{"compound": "Li2CaTa2O7", "space_group": "I4/mmm", "method": "r2SCAN shifted to the HSE06 gap", "ordinary refractive index at 589 nm": 2.03, "nc(589 nm)": 2.06}